Simulation summary

Within HSE06 hybrid DFT, In substituting for Sn in Hf5SnSb2 [C2/c] (1 in 4) is found to have a substitution energy of 0.20 eV.

Within HSE06 hybrid DFT, a neutral Ca vacancy (site 1 of 2) in Ca4HfNb3N8 [R-3m] (32-atom cell) is found to have a density of states within about 0.4 eV of the Fermi level of 0.204 states/eV per atom.

Within DFT-LDA, a (110) slab of Y5NiAu4 [P4/mmm, No. 123] (7.5 Å thick film) is found to have a density of states within about 0.2 eV of the Fermi level of 0.865 states/eV per atom.

A neutral O vacancy in Y3AlO [Pm-3m] (40-atom cell) was studied in r2SCAN meta-GGA, where its density of states within about 0.4 eV of the Fermi level equals 0.608 states/eV per atom.

A (101) slab of Cr2CoB2 [P4/mbm, No. 127] (7.8 Å thick film) was studied in DFT (PBEsol) (remark: doubtful), where its density of states within about 0.2 eV of the Fermi level equals 0.944 states/eV per atom, its spin polarisation near the Fermi level equals -17.82 % and its largest spin moment on one atom equals 2.041 μB.

A B-for-C substitution (B_C) in HgCoC4N4S4 [I-4, No. 82] (25% B doping) was studied in r2SCAN50 (remark: doubtful: the cell isn't fully relaxed), where its theoretical widest gap near the Fermi level equals 4.665 eV, its theoretical gap between filled and empty levels equals 4.665 eV, its net spin moment of the cell equals 4 μB and its largest spin moment on one atom equals 2.726 μB.

A Ta-for-Ti substitution (Ta_Ti) (site 2 of 3) in Ti5In6 [C2/m, No. 12] (1 in every 15 substituted) was studied in DFT (PBEsol), where its lattice constant a equals 8.475 Å, its lattice constant b equals 13.16 Å, its lattice constant c equals 4.526 Å, its mean distance from the doped site to its 10 nearest neighbours equals 2.907 Å and its change in volume per atom equals 0.266 %.

Hf2Zr6ON [Fm-3m, No. 225] was studied in SCAN, where its energy of formation equals -1.04 eV per atom.

HfNbSn [I4/mmm] was studied in PET-OMat-S (machine-learned potential), where its energy of formation equals -0.29 eV per atom.

Within HSE06 hybrid DFT, the (100) surface of RbCaSb [P4/nmm] (10.7 Å film) is found to have a theoretical band gap of 1.56 eV.

Within DFT (PBEsol), a (110) slab of Cs2GeBr6 [Fm-3m, No. 225] (7.5 Å thick film) is found to have an ionization potential of 6.39 eV.

Within HSE06 hybrid DFT, a (10-10) slab of KRhTe2 [P-3m1, No. 164] (14.1 Å thick film) is found to have a theoretical band gap of 0.80 eV.

The neutral Se vacancy (V_Se) (site 2 of 2) in Y8Pt3PSe4 [R-3m, No. 166] (cell size N_atoms = 32) was studied in r2SCAN-L, where its density of states within about 0.4 eV of the Fermi level equals 0.699 states/eV per atom.

Within PBEsol+D3, a neutral I interstitial (I_i) in iodine [P2/c, No. 13] (cell size N_atoms = 32) (remark: doubtful) is found to have a net spin moment of the cell of 0.489 μB and a largest spin moment on one atom of 0.035 μB.

Within WC, Co3GaAl2 [P4/mmm, No. 123] is found to have a density of states within about 0.4 eV of the Fermi level of 0.551 states/eV per atom.

Within DFT (PBEsol), S substituting for C (site 2 of 3) in Zr4Ta2C5 [C2/m] (1 in 15) is found to have a density of states within about 0.4 eV of the Fermi level of 0.296 states/eV per atom.